Computed values

GaZn2Ag9 in P4/mmm was studied in DFT-PBEsol, where its density of states within about 0.4 eV of the Fermi energy equals 0.301 states/eV per atom.

Within DFT-PBEsol, a Sn substitutional on In in Pb3InZr5 in P6_3/mcm (on 1 of 4 sublattice sites) is found to have a density of states within about 0.4 eV of the Fermi energy of 0.657 states/eV per atom.

Ga2LaGe2 in P-3m1 was studied in DFT-HSE06, where its density of states within about 0.4 eV of the Fermi energy equals 0.266 states/eV per atom.

Within DFT-r2SCAN, VTiGe in Pnma is found to have a density of states within about 0.4 eV of the Fermi energy of 0.613 states/eV per atom.

Within DFT-PBEsol, In3Pt12Mn in P4/mmm is found to have a density of states within about 0.4 eV of the Fermi energy of 0.702 states/eV per atom, an electron spin polarization in an energy window around EF of 14.42 % and a maximum local spin moment of 3.668 μB.

Within DFT-r2SCAN, a neutral vacancy on the Co sublattice (6-fold site) in Al5Co2 in P6_3/mmc (supercell size: 28 atoms) is found to have a density of states within about 0.4 eV of the Fermi energy of 0.260 states/eV per atom.

Within DFT-r2SCAN, a neutral vacancy on the Al sublattice in AlAgBaH6 in F-43m (supercell size: 36 atoms) is found to have a density of states within about 0.4 eV of the Fermi energy of 0.138 states/eV per atom.

Within DFT (LDA), a (010)-oriented SnCu2Ca2 surface in C2/c (11.2 Å thin film) is found to have a density of states within about 0.4 eV of the Fermi energy of 0.449 states/eV per atom.

Within DFT-PBEsol, an Ir substitutional on Rh in Pd2Rh in I4/mmm (on 1 of 9 sublattice sites) is found to have a density of states within about 0.4 eV of the Fermi energy of 1.647 states/eV per atom, an electron spin polarization in an energy window around EF of -3.06 %, a total spin moment ms of the cell of 7.817 μB and a maximum local spin moment of 0.512 μB.

A Co substitutional on Ni in NiZr5Sb3 in P6_3/mcm (on 1 of 4 sublattice sites) was studied in r2SCAN+rVV10, where its density of states within about 0.4 eV of the Fermi energy equals 0.630 states/eV per atom.

Within r2SCAN+D3(BJ)-ATM, a neutral vacancy on the Te sublattice (site 3 of 3) in TiHf2Se3Te3 in P3m1 (supercell size: 36 atoms) is found to have a density of states within about 0.4 eV of the Fermi energy of 0.350 states/eV per atom.

Within r2SCAN+rVV10, Ti2CrMoC4 in P-1 is found to have a density of states within about 0.4 eV of the Fermi energy of 0.281 states/eV per atom and a maximum local spin moment of 1.944 μB.

Within DFT-PBEsol, Zn4SrSi3 in P4/mmm is found to have a density of states within about 0.4 eV of the Fermi energy of 0.220 states/eV per atom.

Within DFT-HSE06, W2MoCo3 in Pmm2 is found to have a density of states within about 0.4 eV of the Fermi energy of 0.703 states/eV per atom.

Within DFT-HSE06, a neutral vacancy on the Ti sublattice (8-fold site) in Ti5P3 in P6_3/mcm (supercell size: 32 atoms) is found to have a density of states within about 0.4 eV of the Fermi energy of 0.613 states/eV per atom.

Within DFT-PBEsol, a neutral Mg-on-Pd antisite (8-fold site) in Mg2Pd4In3 in P-3m1 (36-atom cell) is found to have a density of states within about 0.4 eV of the Fermi energy of 0.338 states/eV per atom.